At the r2SCAN+rVV10 level, CoNi3Si8 (P4/mmm) (partner: SrTiO3(001)) shows a r2SCAN+rVV10 work of adhesion to SrTiO3(001) of 2.12 J/m².